Computed values

PBE0-D3(BJ)//ωB97X-D3(BJ) gives the reactant complex of the gas-phase ligand exchange HfHCl3 + BH3 → HfH2Cl2 + BH2Cl (singlet) (remark: not checked against measurements) a ΔH(298 K) relative to separated reactants of -226.9 kJ/mol. HSE06-D3//r²SCAN+rVV10 gives HCOOH adsorbed at the bare (0001) face of β-Si3N4 (coverage 0.67 per nm², reacted: split into OH (on Si) and CHO (on N and Si), 1 C-O bond opened) (remark: not checked against measurements; the surface is metastable, as it has a lower form; other products may be lower) a reaction energy for chemisorption from the gas, with reaction at the surface (negative = exothermic) of -5.99 eV. r²SCAN on r²SCAN+rVV10 geometries predicts that a free-standing (111) film of 5 cation layers cut from polar orthorhombic (Pca21) HfO2 (polar axis c, with 1 × (O replaced by N on the positive face and H⁺ added on the negative face) per 45 Å² cell) (remark: not checked against measurements) has a reaction energy per pair of surface charges added to the bare film, consuming NH3 and releasing H2O (negative = favorable) of 0.461 eV. r²SCAN molecular dynamics predicts that a primary knock-on selenium atom in WSe2 (2H polytype, bonded to 3 W, 150-atom cell at 0 K, at r2SCAN+rVV10's lattice, kicked along [-0.18 -0.82 1 0.12], 50° from pointing at a bonded neighbour, on a line that passes 0.8 Å from the W atom 4.1 Å ahead, one trajectory after a recoil of 51.4 eV) has an instantaneous KE of the primary recoil (t = 695.27 fs) of 0.39 eV, an instantaneous KE of the primary recoil (t = 1040.04 fs) of 1.62 eV and an instantaneous KE of the primary recoil (t = 1558.69 fs) of 0.02 eV.